Calculated properties

Q: What does r2SCAN give for the recoil ejection of CH3 from the surface of amorphous SiO2 with 2.1 OSiMe3 and 2.1 OH per nm² (kick along the outward normal to the group CH3 as a whole, which has 1 C-Si bond to the surface and whose C lies 0.92 Å below the highest atom, 1.45 nm² cell at 0 K) (remark: a learned potential made the glass)?
A: The bond length d_C–Si to the substrate before the impulse is 1.86 Å, the mean C-H bond length within the group (before the kick) is 1.09 Å, the total Bader charge of the group before recoil is -0.68 e, the QTAIM charge of the kicked C atom prior to the kick is -0.81 e and the average Bader charge on the bonded Si neighbours prior to recoil is 2.89 e.